Computed values

* MoTeSe on HfSe2: r2SCAN+rVV10 with HSE06 band edges (remark: this method failed a lab check: barrier for holes) hole barrier from the lower sheet into the upper -0.093 eV
* WNi4 on GaN(10-10): r2SCAN with HSE06 band edges (remark: this method failed its lab check) electron barrier 1.23 eV, hole barrier 1.92 eV
* Ni$_{5}$Ga$_{3}$ in contact with O-terminated diamond (001): r2SCAN with HSE06 band edges (remark: this method failed its lab check) electron barrier 3.32 eV, hole barrier 1.97 eV
* Mo0.5W0.5S2 on HfSSe: r2SCAN+rVV10 binding energy 15.92 meV/Å², spacing 3.398 Å, interface dipole -0.022 eV